Computed values

GAM run on trigonal PtSn2Nb2S10 in P-3m1, #164 finished: D(E) averaged from about 0.4 eV below to about 0.4 eV above E_F = 0.279 states/eV per atom
mBEEF run on monoclinic TaWS5 in C2/c, #15, at 4.5 GPa finished: D(E) averaged from about 0.4 eV below to about 0.4 eV above E_F = 0.482 states/eV per atom